Formula & Case & Method & Remark & Built-in voltage (Φ$_{Bn}$,top − Φ$_{Bn}$,bottom)/q at D = 0 [V] \\
\hline
polar Pca2_1 Hf$_{0.5}$Zr$_{0.5}$O$_2$(001) slab between two RuAl(110) electrodes held at the same potential & 8 cation planes thick, ordered alloy, CsCl-type RuAl strained to fit the film, abrupt single-domain model, polarization counted from cubic fluorite, with 1/2 O added for each outermost cation at its top interface & TASK on r2SCAN+rVV10 geometries & not checked against measurements; such voltages were far off in lab checks, mostly with the wrong sign & 0.00 \\
(001)-oriented polar orthorhombic Hf$_{0.5}$Zr$_{0.5}$O$_2$ (space group Pca2_1) between short-circuited nitrogen-terminated TiN(111) electrodes & 8 cation planes thick, ordered alloy, rock-salt TiN strained to fit the film, abrupt single-domain model, polarization counted from cubic fluorite, with 1/2 O added for each outermost cation at its top interface & PBEsol on r2SCAN+rVV10 geometries & not checked against measurements; an electrode reconstructed; such voltages were far off in lab checks, mostly with the wrong sign & -0.34 \\